CrMoNi8 (P4/m) | MS2 (remark: doubtful: it includes the strain energy of another functional's geometry) | ΔE_mix vs. I4/m CrNi4 and I4/m MoNi4 5.760 meV per atom